r2SCAN+rVV10 predicts that Sn–Ga–Mg–O glass (25.4 at.% Sn, 5.7 at.% Ga, 4.7 at.% Mg and 64.2 at.% O) (remark: a learned potential made the glass) has a mean Born charge (Ga) of 3.03 e, a mean Born charge (Mg) of 2.16 e, a mean Born charge (O) of -2.05 e and a mean Born charge (Sn) of 4.07 e.

r2SCAN+rVV10 predicts that Ba–Al–Hf–O glass (14.6 at.% Ba, 14.2 at.% Al, 11.8 at.% Hf and 59.4 at.% O) (remark: a learned potential made the glass) has a mean Born charge (Al) of 2.62 e, a mean Born charge (Ba) of 2.68 e, a mean Born charge (Hf) of 4.32 e and a mean Born charge (O) of -2.14 e.

r2SCAN+rVV10 gives Zr–Hf–Y–Ti–O glass (16.2 at.% Zr, 10 at.% Hf, 6.5 at.% Y, 1.7 at.% Ti and 65.6 at.% O) (remark: a learned potential made the glass) a mean Born charge (Hf) of 4.94 e, a mean Born charge (O) of -2.52 e, a mean Born charge (Ti) of 4.64 e, a mean Born charge (Y) of 3.98 e and a mean Born charge (Zr) of 5.07 e.

r2SCAN+rVV10 gives Al–Hf–Sc–Ta–O glass (13.6 at.% Al, 11.4 at.% Hf, 5.7 at.% Sc, 5 at.% Ta and 64.3 at.% O) (remark: a learned potential made the glass) a mean Born charge (Al) of 3.01 e, a mean Born charge (Hf) of 4.85 e, a mean Born charge (O) of -2.27 e, a mean Born charge (Sc) of 3.83 e and a mean Born charge (Ta) of 5.57 e.

r2SCAN+rVV10 predicts that SiTe glass (atomic ratio Si:Te = 35:65) (remark: a learned potential made the glass) has a mean Born charge (Si) of 1.64 e and a mean Born charge (Te) of -0.88 e.

r2SCAN+rVV10 gives La–Si–Al–O glass (14.6 at.% La, 13.4 at.% Si, 9.3 at.% Al and 62.7 at.% O) (remark: a learned potential made the glass) a mean Born charge (Al) of 2.73 e, a mean Born charge (La) of 3.98 e, a mean Born charge (O) of -2.00 e and a mean Born charge (Si) of 3.16 e.

r2SCAN+rVV10 gives Al–Hf–Zr–O glass (12.4 at.% Al, 12.4 at.% Hf, 10.6 at.% Zr and 64.6 at.% O) (remark: a learned potential made the glass) a mean Born charge (Al) of 2.96 e, a mean Born charge (Hf) of 4.94 e, a mean Born charge (O) of -2.33 e and a mean Born charge (Zr) of 4.97 e.

r2SCAN+rVV10 gives GeSbS glass (atomic ratio Ge:Sb:S = 35:15:50) (remark: a learned potential made the glass) a mean Born charge (Ge) of 2.21 e, a mean Born charge (S) of -2.02 e and a mean Born charge (Sb) of 1.51 e.

r2SCAN+rVV10 gives Hf–La–Si–Al–O glass (20.3 at.% Hf, 8 at.% La, 4.9 at.% Si, 1.7 at.% Al and 65 at.% O) (remark: a learned potential made the glass) a mean Born charge (Al) of 2.93 e, a mean Born charge (Hf) of 4.80 e, a mean Born charge (La) of 4.23 e, a mean Born charge (O) of -2.35 e and a mean Born charge (Si) of 3.36 e.

r2SCAN+rVV10 gives amorphous Hf44Zr38Y18 oxide (remark: a learned potential made the glass) a mean Born charge (Hf) of 5.00 e, a mean Born charge (O) of -2.53 e, a mean Born charge (Y) of 3.96 e and a mean Born charge (Zr) of 5.05 e.

r2SCAN+rVV10 gives amorphous Sb35Se38Te27 (remark: a learned potential made the glass) a mean Born charge (Sb) of 3.52 e, a mean Born charge (Se) of -2.35 e and a mean Born charge (Te) of -1.25 e.

r2SCAN+rVV10 gives AsSbTeSe glass (atomic ratio As:Sb:Te:Se = 35:31:13:21) (remark: a learned potential made the glass) a mean Born charge (As) of -0.06 e, a mean Born charge (Sb) of 2.56 e, a mean Born charge (Se) of -2.31 e and a mean Born charge (Te) of -2.03 e.

r2SCAN+rVV10 gives In–Zn–O glass (29.1 at.% In, 13.7 at.% Zn and 57.3 at.% O) (remark: a learned potential made the glass) a mean Born charge (In) of 3.22 e, a mean Born charge (O) of -2.15 e and a mean Born charge (Zn) of 2.15 e.

r2SCAN+rVV10 gives La–Si–Al–O–N glass (23.4 at.% La, 14.3 at.% Si, 2 at.% Al, 47.7 at.% O and 12.7 at.% N) (remark: a learned potential made the glass) a mean Born charge (Al) of 2.69 e, a mean Born charge (La) of 4.03 e, a mean Born charge (N) of -2.65 e, a mean Born charge (O) of -2.30 e and a mean Born charge (Si) of 3.06 e.

r2SCAN+rVV10 predicts that Li3PS4 glass (remark: a learned potential made the glass) has a mean Born charge (Li) of 1.12 e, a mean Born charge (P) of 2.20 e and a mean Born charge (S) of -1.37 e.

r2SCAN+rVV10 gives Al–Hf–Si–O glass (17 at.% Al, 14.1 at.% Hf, 5.1 at.% Si and 63.8 at.% O) (remark: a learned potential made the glass) a mean Born charge (Al) of 2.94 e, a mean Born charge (Hf) of 4.70 e, a mean Born charge (O) of -2.09 e and a mean Born charge (Si) of 3.40 e.

r2SCAN+rVV10 predicts that Ga–In–Sn–O glass (17.9 at.% Ga, 11.1 at.% In, 9.2 at.% Sn and 61.8 at.% O) (remark: a learned potential made the glass) has a mean Born charge (Ga) of 3.04 e, a mean Born charge (In) of 3.28 e, a mean Born charge (O) of -2.07 e and a mean Born charge (Sn) of 4.03 e.

r2SCAN+rVV10 gives GeSeS glass (atomic ratio Ge:Se:S = 32:43:25) (remark: a learned potential made the glass) a mean Born charge (Ge) of 2.44 e, a mean Born charge (S) of -1.40 e and a mean Born charge (Se) of -1.00 e.

r2SCAN+rVV10 predicts that Si–Mg–O glass (32 at.% Si, 2 at.% Mg and 66 at.% O) (remark: a learned potential made the glass) has a mean Born charge (Mg) of 1.97 e, a mean Born charge (O) of -1.59 e and a mean Born charge (Si) of 3.17 e.

r2SCAN+rVV10 predicts that Sn–Ga–W–O glass (20.7 at.% Sn, 8.7 at.% Ga, 4 at.% W and 66.6 at.% O) (remark: a learned potential made the glass) has a mean Born charge (Ga) of 3.10 e, a mean Born charge (O) of -2.03 e, a mean Born charge (Sn) of 4.15 e and a mean Born charge (W) of 5.69 e.

r2SCAN+rVV10 gives amorphous Si45Ba30B18La7 oxide (remark: a learned potential made the glass) a mean Born charge (B) of 2.09 e, a mean Born charge (Ba) of 2.63 e, a mean Born charge (La) of 3.88 e, a mean Born charge (O) of -1.81 e and a mean Born charge (Si) of 3.14 e.

r2SCAN+rVV10 gives amorphous Si38Al33Hf29 oxide (remark: a learned potential made the glass) a mean Born charge (Al) of 2.87 e, a mean Born charge (Hf) of 4.47 e, a mean Born charge (O) of -1.92 e and a mean Born charge (Si) of 3.33 e.

r2SCAN+rVV10 gives Al–Si–O glass (21 at.% Al, 15.8 at.% Si and 63.2 at.% O) (remark: a learned potential made the glass) a mean Born charge (Al) of 2.74 e, a mean Born charge (O) of -1.70 e and a mean Born charge (Si) of 3.18 e.

r2SCAN+rVV10 gives amorphous Si78Mg22 oxynitride with 78% N (remark: a learned potential made the glass) a mean Born charge (Mg) of 2.15 e, a mean Born charge (N) of -2.38 e, a mean Born charge (O) of -2.04 e and a mean Born charge (Si) of 3.18 e.

r2SCAN+rVV10 gives Bi–Ta–O glass (19 at.% Bi, 15 at.% Ta and 66 at.% O) (remark: a learned potential made the glass) a mean Born charge (Bi) of 4.32 e, a mean Born charge (O) of -2.62 e and a mean Born charge (Ta) of 6.03 e.

r2SCAN+rVV10 predicts that PSeS glass (atomic ratio P:Se:S = 11:62:27) (remark: a learned potential made the glass) has a mean Born charge (P) of 1.98 e, a mean Born charge (S) of -0.69 e and a mean Born charge (Se) of -0.05 e.

r2SCAN+rVV10 gives Al–La–O–N glass (30.6 at.% Al, 11.3 at.% La, 48.2 at.% O and 9.9 at.% N) (remark: a learned potential made the glass) a mean Born charge (Al) of 2.64 e, a mean Born charge (La) of 3.98 e, a mean Born charge (N) of -2.41 e and a mean Born charge (O) of -2.12 e.

r2SCAN+rVV10 predicts that GeAsSe glass (atomic ratio Ge:As:Se = 29:38:33) (remark: a learned potential made the glass) has a mean Born charge (As) of -0.04 e, a mean Born charge (Ge) of 2.01 e and a mean Born charge (Se) of -1.72 e.

r2SCAN+rVV10 predicts that amorphous Hf52Ti48 oxide (remark: a learned potential made the glass) has a mean Born charge (Hf) of 5.27 e, a mean Born charge (O) of -2.56 e and a mean Born charge (Ti) of 5.01 e.

r2SCAN+rVV10 predicts that Al–Si–O glass (18.2 at.% Al, 18.2 at.% Si and 63.6 at.% O) (remark: a learned potential made the glass) has a mean Born charge (Al) of 2.72 e, a mean Born charge (O) of -1.68 e and a mean Born charge (Si) of 3.17 e.

r2SCAN+rVV10 gives Hf–Y–O–N glass (25.7 at.% Hf, 12.6 at.% Y, 44.4 at.% O and 17.3 at.% N) (remark: a learned potential made the glass) a mean Born charge (Hf) of 4.72 e, a mean Born charge (N) of -3.18 e, a mean Born charge (O) of -2.59 e and a mean Born charge (Y) of 3.88 e.

r2SCAN+rVV10 gives GeSbTeSe glass (atomic ratio Ge:Sb:Te:Se = 35:14:22:29) (remark: a learned potential made the glass) a mean Born charge (Ge) of 2.16 e, a mean Born charge (Sb) of 2.36 e, a mean Born charge (Se) of -2.27 e and a mean Born charge (Te) of -1.95 e.